Computed values

Calculations on the gas-phase dissociative ionization e⁻ + W(CO)5(NCMe) → W(CO)5⁺ + MeCN + 2 e⁻ (NCMe: acetonitrile) with PBE0-D3(BJ)//ωB97X-D3(BJ) (remark: not checked against measurements) yield an E$_{th}$ (thermochemical, 0 K) of 9.90 eV.

With r2SCAN-D4//ωB97X-D3(BJ), we obtain for the gas-phase dissociative ionization e⁻ + SnHEt2 → SnHEt + C2H5⁺ + 2 e⁻ (remark: not checked against measurements) an E$_{th}$ (thermochemical, 0 K) of 9.77 eV.

With ωB97M-V//ωB97X-D3(BJ), we obtain for the gas-phase dissociative electron attachment e⁻ + SnCl(OMe) → Sn(OMe) + Cl⁻ (remark: not checked against measurements) an E$_{th}$ (thermochemical, 0 K) of 0.60 eV.

With ωB97M-V//ωB97X-D3(BJ), we obtain for the gas-phase reaction e + CHClI → CHI + Cl⁺ + 2e (remark: not checked against measurements; a ground state's spin is unsure) an E$_{th}$ (thermochemical, 0 K) of 16.72 eV.

With ωB97M-V//ωB97X-D3(BJ), we obtain for the gas-phase dissociative ionization e⁻ + AlMe(NiPr2) → AlMe⁺ + NiPr2 + 2 e⁻ (remark: not checked against measurements) an E$_{th}$ (thermochemical, 0 K) of 9.88 eV.

With B2GP-PLYP-D3(BJ)//ωB97X-D3(BJ), we obtain for the gas-phase dissociative electron attachment e⁻ + VOCl3 → VOCl2⁻ + Cl (remark: not checked against measurements) an E$_{th}$ (thermochemical, 0 K) of 1.24 eV.

With r2SCAN-D4//ωB97X-D3(BJ), we obtain for the gas-phase dissociative electron attachment e⁻ + ZnMe(dmae) → ZnMe⁻ + dmae (dmae: 2-dimethylaminoethoxo) (remark: not checked against measurements) an E$_{th}$ (thermochemical, 0 K) of 3.12 eV.

Calculations on the gas-phase ion-pair formation e⁻ + SiCl2(OSiMe3) → SiCl2⁻ + OSiMe3⁺ (rearranged) + e⁻ with r2SCAN-D4//ωB97X-D3(BJ) (remark: not checked against measurements) yield an E$_{th}$ (thermochemical, 0 K) of 8.77 eV.

Calculations on dissociative electron ionisation of an isolated TiCl$_2$(NH$_2$)$_2$ molecule into TiCl$_2$(NH$_2$)⁺, neutral NH$_2$ and 2 outgoing electrons with CCSD(T)//ωB97X-D3(BJ) (remark: not checked against measurements; some of this molecule's thresholds have a large triples correction) yield an E$_{th}$ (thermochemical, 0 K) of 11.60 eV.

Calculations on the gas-phase electron-impact dissociative ionization Mo(CO)$_2$ + e⁻ → CO⁺ + Mo(CO) + 2e⁻ with PBE0-D3(BJ)//ωB97X-D3(BJ) (remark: not checked against measurements; a ground state's spin is unsure) yield an E$_{th}$ (thermochemical, 0 K) of 15.85 eV.

With r2SCAN-D4//ωB97X-D3(BJ), we obtain for the gas-phase dissociative electron attachment e⁻ + MoCp(allyl)(CO) → MoCp(CO) + allyl⁻ (remark: not checked against measurements; a ground state's spin is unsure) an E$_{th}$ (thermochemical, 0 K) of 2.90 eV.

Calculations on the gas-phase DEA reaction SnH$_2$Cl + e⁻ → SnHCl + H⁻ with B2GP-PLYP-D3(BJ)//ωB97X-D3(BJ) (remark: not checked against measurements) yield an E$_{th}$ (thermochemical, 0 K) of 0.96 eV.

With ωB97M-V//ωB97X-D3(BJ), we obtain for the gas-phase dissociative ionization e⁻ + RuCpMe(CO) → RuCp(CO)⁺ + CH3 + 2 e⁻ (remark: not checked against measurements) an E$_{th}$ (thermochemical, 0 K) of 8.88 eV.

With PBE0-D3(BJ)//ωB97X-D3(BJ), we obtain for electron-impact polar dissociation of SnO gas to O⁻ + Sn⁺ (remark: not checked against measurements) an E$_{th}$ (thermochemical, 0 K) of 10.93 eV.

With CCSD(T)//ωB97X-D3(BJ), we obtain for the gas-phase reaction e + SiH$_3$(NCO) → SiH$_2$(NCO) + H⁺ + 2e (remark: not checked against measurements) an E$_{th}$ (thermochemical, 0 K) of 17.53 eV.

With CCSD(T)//ωB97X-D3(BJ), we obtain for the gas-phase dissociative ionization e⁻ + Ir(chd) → Ir⁺ + chd + 2 e⁻ (chd: 1,3-cyclohexadiene) (remark: not checked against measurements; a large triples correction; includes a large, rough spin-orbit shift; a ground state's spin is unsure) an E$_{th}$ (thermochemical, 0 K) of 11.13 eV.

Calculations on the gas-phase dissociative ionization e⁻ + SiH3(NiPr2) → SiH3 + NiPr2⁺ (rearranged) + 2 e⁻ with ωB97M-V//ωB97X-D3(BJ) (remark: not checked against measurements) yield an E$_{th}$ (thermochemical, 0 K) of 8.88 eV.

Calculations on the gas-phase dissociative ionization e⁻ + MoO2Cl(OMe) → MoOCl(OMe) + O⁺ + 2 e⁻ with r2SCAN-D4//ωB97X-D3(BJ) (remark: not checked against measurements) yield an E$_{th}$ (thermochemical, 0 K) of 20.33 eV.

Calculations on dissociative electron attachment to gas-phase TaBr producing Ta⁻ and Br with PBE0-D3(BJ)//ωB97X-D3(BJ) (remark: not checked against measurements; includes a large, rough spin-orbit shift; a ground state's spin is unsure; an atom's spin-orbit lowering may be too small) yield an E$_{th}$ (thermochemical, 0 K) of 3.50 eV.

With PBE0-D3(BJ)//ωB97X-D3(BJ), we obtain for the gas-phase dissociative electron attachment e⁻ + Re(O)Me → ReMe + O⁻ (remark: not checked against measurements; includes a large, rough spin-orbit shift) an E$_{th}$ (thermochemical, 0 K) of 5.05 eV.

With r2SCAN-D4//ωB97X-D3(BJ), we obtain for the gas-phase dissociative ionization e⁻ + InMe(dmae) → In(dmae) + CH3⁺ + 2 e⁻ (dmae: 2-dimethylaminoethoxo) (remark: not checked against measurements) an E$_{th}$ (thermochemical, 0 K) of 10.88 eV.

Calculations on the gas-phase ion-pair formation e⁻ + GeH3(NHMe) → GeH3⁻ + NHMe⁺ (rearranged) + e⁻ with B2GP-PLYP-D3(BJ)//ωB97X-D3(BJ) (remark: not checked against measurements) yield an E$_{th}$ (thermochemical, 0 K) of 7.72 eV.

Calculations on the gas-phase dissociative ionization e⁻ + GaEt → Ga⁺ + C2H5 + 2 e⁻ with ωB97M-V//ωB97X-D3(BJ) (remark: not checked against measurements) yield an E$_{th}$ (thermochemical, 0 K) of 8.31 eV.

Calculations on the gas-phase dissociative ionization e⁻ + tmeda → (CH3)2NCH2CH2 + NMe2⁺ + 2 e⁻ (parent molecule: tetramethylethylenediamine) with r2SCAN-D4//ωB97X-D3(BJ) (remark: a ground state's spin is unsure; the ion is taken intact, though it has a lower isomer) yield an E$_{th}$ (thermochemical, 0 K) of 11.46 eV.

With B2GP-PLYP-D3(BJ)//ωB97X-D3(BJ), we obtain for the gas-phase dissociative electron attachment e⁻ + RuO2F2 → RuOF2 + O⁻ (remark: not checked against measurements) an E$_{th}$ (thermochemical, 0 K) of 2.59 eV.

Calculations on the gas-phase dissociative electron attachment e⁻ + RuCl2(NH2) → RuCl2⁻ + NH2 with r2SCAN-D4//ωB97X-D3(BJ) (remark: not checked against measurements) yield an E$_{th}$ (thermochemical, 0 K) of -0.19 eV.

Calculations on the gas-phase dissociative ionization e⁻ + SnCl2(NMe2) → SnCl(NMe2) + Cl⁺ + 2 e⁻ with PBE0-D3(BJ)//ωB97X-D3(BJ) (remark: not checked against measurements) yield an E$_{th}$ (thermochemical, 0 K) of 15.27 eV.

Calculations on the gas-phase electron-impact dissociative ionization SnF(NH$_2$)$_2$ + e⁻ → NH$_2$⁺ + SnF(NH$_2$) + 2e⁻ with CCSD(T)//ωB97X-D3(BJ) (remark: not checked against measurements) yield an E$_{th}$ (thermochemical, 0 K) of 12.23 eV.

With PBE0-D3(BJ)//ωB97X-D3(BJ), we obtain for the gas-phase dissociative ionization e⁻ + ZnMe(StBu) → ZnMe + StBu⁺ (rearranged) + 2 e⁻ (remark: not checked against measurements) an E$_{th}$ (thermochemical, 0 K) of 9.70 eV.

With CCSD(T)//ωB97X-D3(BJ), we obtain for the gas-phase dissociative ionization e⁻ + PH(tBu) → PH + tBu⁺ + 2 e⁻ (remark: not checked against measurements) an E$_{th}$ (thermochemical, 0 K) of 9.40 eV.

Calculations on the gas-phase dissociative ionization e⁻ + AlMe(acac) → AlMe + acac⁺ (rearranged) + 2 e⁻ (acac: acetylacetonato) with ωB97M-V//ωB97X-D3(BJ) (remark: not checked against measurements) yield an E$_{th}$ (thermochemical, 0 K) of 12.14 eV.

With ωB97M-V//ωB97X-D3(BJ), we obtain for the gas-phase ion-pair formation e⁻ + GaMe(hfac) → GaMe⁺ + hfac⁻ + e⁻ (hfac: hexafluoroacetylacetonato) (remark: not checked against measurements) an E$_{th}$ (thermochemical, 0 K) of 7.06 eV.